BaMnFeAs2 [I-4m2] | PBEsol+DMFT | largest lasting moment of a d shell in the paramagnet 3.439 μB | largest instantaneous moment of a d shell 3.625 μB
LaFe [R-3m], Zr atom occupying a La lattice site, 1 of 14 replaced | PBEsol+DMFT | largest lasting moment of a d shell in the paramagnet 0.926 μB | largest instantaneous moment of a d shell 1.984 μB
Ca2PdNiAs4 [Pm] | PBEsol+DMFT | largest lasting moment of a d shell in the paramagnet 0.071 μB | largest instantaneous moment of a d shell 1.000 μB | mass enhancement of the quasiparticles 1.107
Fe7Ni [P4/mmm] | PBEsol+DMFT | largest lasting moment of a d shell in the paramagnet 0.959 μB | largest instantaneous moment of a d shell 2.033 μB